DFT results

| crystal | space group | case | observed | theory | remark | result |
|---|---|---|---|---|---|---|
| K2SrOsO6 | Fm-3m | - | - | r²SCAN | doubtful | low-frequency dielectric constant 17.5 |
| intermetallic Co<sub>3</sub>NiAl<sub>8</sub> | Pm-3m, No. 221 | - | - | GGA-PBEsol | - | B<sub>0</sub> 124 GPa |
| SrS | R3m | - | SrS (Fm-3m): band gap = 4.1 eV (298 K) | HSE | - | calculated bandgap energy 3.57 eV |
| Na4PdPtH4 | Cmmm | - | - | DFT-LDA | - | calculated bandgap energy 0.00 eV |
| titanium ruthenium iron germanide (TiRuFeGe) | F-43m, No. 216 | - | - | r²SCAN | - | mean atomic volume 12.9 Å3/atom |
| L10 manganese aluminum | - | +0.5% uniaxial strain along [100] | - | PBEsol+DMFT | - | long-time d-shell moment in the paramagnet (maximum over sites) 2.529 Bohr magnetons; highest instantaneous on-site magnetic moment of the d electrons 2.940 Bohr magnetons |
| indium aluminum arsenide (In<sub>2</sub>AlAs<sub>3</sub>) | Cm, No. 8 | - | - | r²SCAN | doubtful | D(E) averaged from about 0.2 eV below to about 0.2 eV above E<sub>F</sub> 0.358 states/eV per atom |
| hafnium tantalum titanium silicide (HfTaTiSi<sub>6</sub>) | P2, No. 3 | - | - | GGA-PBEsol | - | bulk resistivity at room temperature 13.1 micro-ohm cm |